DFT results

1. indium chromium tantalum oxide InCrTaO₆ in P4₂nm, no. 102: HSE06 hybrid DFT computed least direct gap 1.82 eV, computed band gap with spin-orbit coupling 1.82 eV
2. calcium chromium oxide CaCr₂O₆ in C2/m, no. 12: HSE06 hybrid DFT computed least direct gap 2.80 eV
3. calcium metaphosphate in C2/c, no. 15: HSE06 hybrid DFT computed least direct gap 7.60 eV, computed band gap with spin-orbit coupling 7.59 eV
4. Sr(NH2)2 in P21/c: r2SCAN meta-GGA computed least direct gap 2.96 eV
5. Na3Ca2TeO6 in C2/m: HSE06 hybrid DFT computed least direct gap 3.54 eV
6. sodium cerium actinium sulfide Na₃CeAc₂S₆ in C2/m, no. 12: HSE06 hybrid DFT computed least direct gap 3.12 eV
7. Rb₄GeSe₄ in P4₂/nmc, no. 137: HSE06 hybrid DFT computed least direct gap 2.85 eV, computed band gap with spin-orbit coupling 2.80 eV
8. calcium dysprosium copper selenide CaDyCuSe₃ in Cmcm, no. 63: HSE06 hybrid DFT (remark: 4f levels left out) computed least direct gap 2.09 eV
9. potassium yttrium oxide KYO₂ in P6₃/mmc, no. 194: HSE06 hybrid DFT computed least direct gap 5.75 eV, computed band gap with spin-orbit coupling 5.73 eV
10. BaKAsO₄ in Pnma, no. 62: HSE06 hybrid DFT computed least direct gap 6.03 eV, computed band gap with spin-orbit coupling 6.03 eV
11. MnBr2Cl in Pnna: HSE06 hybrid DFT computed least direct gap 0.33 eV
12. yttrium scandium nitride Y₅ScN₆ in C2/m, no. 12: GW (G₀W₀@r2SCAN) computed least direct gap 1.64 eV, quasiparticle weight at valence top 0.74, quasiparticle weight at conduction bottom 0.79, computed band gap with spin-orbit coupling 1.12 eV, computed least direct gap with spin-orbit coupling 1.61 eV